DFT results

melt-quenched amorphous Se0.68Sb0.25Ge0.07 by r²SCAN+rVV10 (remark: a learned potential made the glass) -> harmonic phonon specific heat at 100 K 0.207 J g⁻¹ K⁻¹, harmonic phonon specific heat at 150 K 0.240 J g⁻¹ K⁻¹, harmonic phonon specific heat at 200 K 0.255 J g⁻¹ K⁻¹, harmonic phonon specific heat at 250 K 0.263 J g⁻¹ K⁻¹, harmonic phonon specific heat at 300 K 0.268 J g⁻¹ K⁻¹, harmonic phonon specific heat at 400 K 0.273 J g⁻¹ K⁻¹
melt-quenched amorphous Hf0.65Sc0.35O1.82 by r²SCAN+rVV10 (remark: a learned potential made the glass) -> harmonic phonon specific heat at 500 K 0.391 J g⁻¹ K⁻¹, harmonic phonon specific heat at 600 K 0.404 J g⁻¹ K⁻¹
melt-quenched amorphous Se0.41Ge0.31As0.28 by r²SCAN+rVV10 (remark: a learned potential made the glass) -> harmonic phonon specific heat at 100 K 0.220 J g⁻¹ K⁻¹, harmonic phonon specific heat at 150 K 0.268 J g⁻¹ K⁻¹, harmonic phonon specific heat at 200 K 0.291 J g⁻¹ K⁻¹, harmonic phonon specific heat at 250 K 0.303 J g⁻¹ K⁻¹, harmonic phonon specific heat at 300 K 0.311 J g⁻¹ K⁻¹, harmonic phonon specific heat at 400 K 0.318 J g⁻¹ K⁻¹
melt-quenched amorphous Si0.55Li0.33Y0.12O1.45 by r²SCAN+rVV10 (remark: a learned potential made the glass) -> harmonic phonon specific heat at 500 K 0.969 J g⁻¹ K⁻¹, harmonic phonon specific heat at 600 K 1.02 J g⁻¹ K⁻¹
melt-quenched amorphous silicon aluminum oxynitride (Si0.71Al0.29O0.397N0.972) by r²SCAN+rVV10 (remark: a learned potential made the glass) -> harmonic phonon specific heat at 100 K 0.183 J g⁻¹ K⁻¹, harmonic phonon specific heat at 150 K 0.341 J g⁻¹ K⁻¹, harmonic phonon specific heat at 200 K 0.485 J g⁻¹ K⁻¹, harmonic phonon specific heat at 250 K 0.610 J g⁻¹ K⁻¹, harmonic phonon specific heat at 300 K 0.715 J g⁻¹ K⁻¹, harmonic phonon specific heat at 400 K 0.870 J g⁻¹ K⁻¹
amorphous Hf92Si8 oxide by r²SCAN+rVV10 (remark: a learned potential made the glass) -> harmonic phonon specific heat at 100 K 0.119 J g⁻¹ K⁻¹, harmonic phonon specific heat at 150 K 0.176 J g⁻¹ K⁻¹, harmonic phonon specific heat at 200 K 0.221 J g⁻¹ K⁻¹, harmonic phonon specific heat at 250 K 0.255 J g⁻¹ K⁻¹, harmonic phonon specific heat at 300 K 0.281 J g⁻¹ K⁻¹, harmonic phonon specific heat at 400 K 0.314 J g⁻¹ K⁻¹
amorphous Si91Sr9 oxynitride with 67% N by r²SCAN+rVV10 (remark: a learned potential made the glass) -> harmonic phonon specific heat at 500 K 0.874 J g⁻¹ K⁻¹, harmonic phonon specific heat at 600 K 0.934 J g⁻¹ K⁻¹
melt-quenched amorphous aluminum hafnium silicon lanthanum oxynitride (Al0.7Hf0.13Si0.09La0.08O1.447N0.109) by r²SCAN+rVV10 (remark: a learned potential made the glass) -> harmonic phonon specific heat at 500 K 0.670 J g⁻¹ K⁻¹, harmonic phonon specific heat at 600 K 0.704 J g⁻¹ K⁻¹
amorphous Zr54Ni46 by r2SCAN meta-GGA (remark: a learned potential made the glass) -> harmonic phonon specific heat at 500 K 0.321 J g⁻¹ K⁻¹, harmonic phonon specific heat at 600 K 0.323 J g⁻¹ K⁻¹
melt-quenched amorphous tin zinc oxide (Zn/(Sn+Zn) = 0.44) by r²SCAN+rVV10 (remark: a learned potential made the glass) -> harmonic phonon specific heat at 100 K 0.179 J g⁻¹ K⁻¹, harmonic phonon specific heat at 150 K 0.263 J g⁻¹ K⁻¹, harmonic phonon specific heat at 200 K 0.328 J g⁻¹ K⁻¹, harmonic phonon specific heat at 250 K 0.375 J g⁻¹ K⁻¹, harmonic phonon specific heat at 300 K 0.410 J g⁻¹ K⁻¹, harmonic phonon specific heat at 400 K 0.454 J g⁻¹ K⁻¹
melt-quenched amorphous silicon lanthanum oxynitride (Si0.76La0.24O0.788N0.728) by r²SCAN+rVV10 (remark: a learned potential made the glass) -> harmonic phonon specific heat at 100 K 0.182 J g⁻¹ K⁻¹, harmonic phonon specific heat at 150 K 0.284 J g⁻¹ K⁻¹, harmonic phonon specific heat at 200 K 0.372 J g⁻¹ K⁻¹, harmonic phonon specific heat at 250 K 0.445 J g⁻¹ K⁻¹, harmonic phonon specific heat at 300 K 0.506 J g⁻¹ K⁻¹, harmonic phonon specific heat at 400 K 0.596 J g⁻¹ K⁻¹
amorphous Fe62B26Mo12 by r2SCAN meta-GGA (remark: a learned potential made the glass) -> harmonic phonon specific heat at 500 K 0.475 J g⁻¹ K⁻¹, harmonic phonon specific heat at 600 K 0.485 J g⁻¹ K⁻¹
melt-quenched amorphous W0.56N0.39Zr0.05 by r2SCAN meta-GGA (remark: a learned potential made the glass) -> harmonic phonon specific heat at 500 K 0.203 J g⁻¹ K⁻¹, harmonic phonon specific heat at 600 K 0.208 J g⁻¹ K⁻¹
melt-quenched amorphous S0.63Se0.24P0.13 by r²SCAN+rVV10 (remark: a learned potential made the glass) -> harmonic phonon specific heat at 100 K 0.311 J g⁻¹ K⁻¹, harmonic phonon specific heat at 150 K 0.394 J g⁻¹ K⁻¹, harmonic phonon specific heat at 200 K 0.448 J g⁻¹ K⁻¹, harmonic phonon specific heat at 250 K 0.483 J g⁻¹ K⁻¹, harmonic phonon specific heat at 300 K 0.506 J g⁻¹ K⁻¹, harmonic phonon specific heat at 400 K 0.534 J g⁻¹ K⁻¹
amorphous Nb48Hf30Ta14Ti8 oxide by r²SCAN+rVV10 (remark: a learned potential made the glass) -> harmonic phonon specific heat at 500 K 0.442 J g⁻¹ K⁻¹, harmonic phonon specific heat at 600 K 0.458 J g⁻¹ K⁻¹
melt-quenched amorphous silicon calcium oxynitride (Si0.91Ca0.09O1.586N0.216) by r²SCAN+rVV10 (remark: a learned potential made the glass; the cells have voids) -> harmonic phonon specific heat at 100 K 0.253 J g⁻¹ K⁻¹, harmonic phonon specific heat at 150 K 0.403 J g⁻¹ K⁻¹, harmonic phonon specific heat at 200 K 0.529 J g⁻¹ K⁻¹, harmonic phonon specific heat at 250 K 0.636 J g⁻¹ K⁻¹, harmonic phonon specific heat at 300 K 0.726 J g⁻¹ K⁻¹, harmonic phonon specific heat at 400 K 0.862 J g⁻¹ K⁻¹
a-Cu0.44Zr0.44Al0.08Co0.02Hf0.02 by r2SCAN meta-GGA (remark: a learned potential made the glass) -> harmonic phonon specific heat at 500 K 0.326 J g⁻¹ K⁻¹, harmonic phonon specific heat at 600 K 0.328 J g⁻¹ K⁻¹
a-Co0.77Si0.13P0.1 by r2SCAN meta-GGA (remark: a learned potential made the glass) -> harmonic phonon specific heat at 100 K 0.234 J g⁻¹ K⁻¹, harmonic phonon specific heat at 150 K 0.328 J g⁻¹ K⁻¹, harmonic phonon specific heat at 200 K 0.380 J g⁻¹ K⁻¹, harmonic phonon specific heat at 250 K 0.411 J g⁻¹ K⁻¹, harmonic phonon specific heat at 300 K 0.429 J g⁻¹ K⁻¹, harmonic phonon specific heat at 400 K 0.450 J g⁻¹ K⁻¹
melt-quenched amorphous C0.56B0.44 (2.501 g/cm3) by r²SCAN+rVV10 (remark: a learned potential made the glass) -> harmonic phonon specific heat at 500 K 1.47 J g⁻¹ K⁻¹, harmonic phonon specific heat at 600 K 1.63 J g⁻¹ K⁻¹
melt-quenched amorphous Si0.51Ge0.25Sr0.24O1.76 by r²SCAN+rVV10 (remark: a learned potential made the glass) -> harmonic phonon specific heat at 500 K 0.699 J g⁻¹ K⁻¹, harmonic phonon specific heat at 600 K 0.735 J g⁻¹ K⁻¹
melt-quenched amorphous indium gallium tin oxide (Ga/(In+Ga+Sn) = 0.36, Sn/(In+Ga+Sn) = 0.16) by r²SCAN+rVV10 (remark: a learned potential made the glass) -> harmonic phonon specific heat at 100 K 0.173 J g⁻¹ K⁻¹, harmonic phonon specific heat at 150 K 0.254 J g⁻¹ K⁻¹, harmonic phonon specific heat at 200 K 0.317 J g⁻¹ K⁻¹, harmonic phonon specific heat at 250 K 0.363 J g⁻¹ K⁻¹, harmonic phonon specific heat at 300 K 0.397 J g⁻¹ K⁻¹, harmonic phonon specific heat at 400 K 0.440 J g⁻¹ K⁻¹
melt-quenched amorphous Hf0.55Ta0.45O2.23 by r²SCAN+rVV10 (remark: a learned potential made the glass) -> harmonic phonon specific heat at 500 K 0.331 J g⁻¹ K⁻¹, harmonic phonon specific heat at 600 K 0.342 J g⁻¹ K⁻¹
a-Fe0.71Zr0.14Co0.09Si0.06 by r2SCAN meta-GGA (remark: a learned potential made the glass; some cells are partly ordered) -> harmonic phonon specific heat at 100 K 0.234 J g⁻¹ K⁻¹, harmonic phonon specific heat at 150 K 0.312 J g⁻¹ K⁻¹, harmonic phonon specific heat at 200 K 0.352 J g⁻¹ K⁻¹, harmonic phonon specific heat at 250 K 0.374 J g⁻¹ K⁻¹, harmonic phonon specific heat at 300 K 0.387 J g⁻¹ K⁻¹, harmonic phonon specific heat at 400 K 0.400 J g⁻¹ K⁻¹
a-Fe0.69P0.24Mo0.07 by r2SCAN meta-GGA (remark: a learned potential made the glass) -> harmonic phonon specific heat at 100 K 0.239 J g⁻¹ K⁻¹, harmonic phonon specific heat at 150 K 0.329 J g⁻¹ K⁻¹, harmonic phonon specific heat at 200 K 0.379 J g⁻¹ K⁻¹, harmonic phonon specific heat at 250 K 0.408 J g⁻¹ K⁻¹, harmonic phonon specific heat at 300 K 0.426 J g⁻¹ K⁻¹, harmonic phonon specific heat at 400 K 0.445 J g⁻¹ K⁻¹
a-Co0.84Nb0.16 by r2SCAN meta-GGA (remark: a learned potential made the glass; some cells are partly ordered) -> harmonic phonon specific heat at 100 K 0.223 J g⁻¹ K⁻¹, harmonic phonon specific heat at 150 K 0.295 J g⁻¹ K⁻¹, harmonic phonon specific heat at 200 K 0.330 J g⁻¹ K⁻¹, harmonic phonon specific heat at 250 K 0.349 J g⁻¹ K⁻¹, harmonic phonon specific heat at 300 K 0.360 J g⁻¹ K⁻¹, harmonic phonon specific heat at 400 K 0.372 J g⁻¹ K⁻¹
melt-quenched amorphous Se0.45Te0.28Ge0.27 by r²SCAN+rVV10 (remark: a learned potential made the glass) -> harmonic phonon specific heat at 100 K 0.196 J g⁻¹ K⁻¹, harmonic phonon specific heat at 150 K 0.230 J g⁻¹ K⁻¹, harmonic phonon specific heat at 200 K 0.247 J g⁻¹ K⁻¹, harmonic phonon specific heat at 250 K 0.256 J g⁻¹ K⁻¹, harmonic phonon specific heat at 300 K 0.261 J g⁻¹ K⁻¹, harmonic phonon specific heat at 400 K 0.267 J g⁻¹ K⁻¹
melt-quenched amorphous Zr0.62Nb0.24Hf0.14O2.12 by r²SCAN+rVV10 (remark: a learned potential made the glass) -> harmonic phonon specific heat at 100 K 0.164 J g⁻¹ K⁻¹, harmonic phonon specific heat at 150 K 0.258 J g⁻¹ K⁻¹, harmonic phonon specific heat at 200 K 0.331 J g⁻¹ K⁻¹, harmonic phonon specific heat at 250 K 0.385 J g⁻¹ K⁻¹, harmonic phonon specific heat at 300 K 0.425 J g⁻¹ K⁻¹, harmonic phonon specific heat at 400 K 0.475 J g⁻¹ K⁻¹
melt-quenched amorphous In0.78Al0.13Mg0.09Ox by r²SCAN+rVV10 (remark: a learned potential made the glass) -> harmonic phonon specific heat at 100 K 0.171 J g⁻¹ K⁻¹, harmonic phonon specific heat at 150 K 0.254 J g⁻¹ K⁻¹, harmonic phonon specific heat at 200 K 0.319 J g⁻¹ K⁻¹, harmonic phonon specific heat at 250 K 0.366 J g⁻¹ K⁻¹, harmonic phonon specific heat at 300 K 0.400 J g⁻¹ K⁻¹, harmonic phonon specific heat at 400 K 0.443 J g⁻¹ K⁻¹
melt-quenched amorphous La0.31Zr0.31Y0.2Ta0.18O1.84 by r²SCAN+rVV10 (remark: a learned potential made the glass) -> harmonic phonon specific heat at 100 K 0.165 J g⁻¹ K⁻¹, harmonic phonon specific heat at 150 K 0.242 J g⁻¹ K⁻¹, harmonic phonon specific heat at 200 K 0.300 J g⁻¹ K⁻¹, harmonic phonon specific heat at 250 K 0.341 J g⁻¹ K⁻¹, harmonic phonon specific heat at 300 K 0.370 J g⁻¹ K⁻¹, harmonic phonon specific heat at 400 K 0.406 J g⁻¹ K⁻¹
melt-quenched amorphous tin gallium indium oxide (Ga/(Sn+Ga+In) = 0.29, In/(Sn+Ga+In) = 0.06) by r²SCAN+rVV10 (remark: a learned potential made the glass) -> harmonic phonon specific heat at 100 K 0.163 J g⁻¹ K⁻¹, harmonic phonon specific heat at 150 K 0.246 J g⁻¹ K⁻¹, harmonic phonon specific heat at 200 K 0.311 J g⁻¹ K⁻¹, harmonic phonon specific heat at 250 K 0.360 J g⁻¹ K⁻¹, harmonic phonon specific heat at 300 K 0.396 J g⁻¹ K⁻¹, harmonic phonon specific heat at 400 K 0.443 J g⁻¹ K⁻¹
a-Fe0.83P0.17 by r2SCAN meta-GGA (remark: a learned potential made the glass; some cells are partly ordered) -> harmonic phonon specific heat at 500 K 0.467 J g⁻¹ K⁻¹, harmonic phonon specific heat at 600 K 0.472 J g⁻¹ K⁻¹
melt-quenched amorphous silicon boron oxynitride (Si0.61B0.39O1.247N0.372) by r²SCAN+rVV10 (remark: a learned potential made the glass) -> harmonic phonon specific heat at 500 K 1.05 J g⁻¹ K⁻¹, harmonic phonon specific heat at 600 K 1.13 J g⁻¹ K⁻¹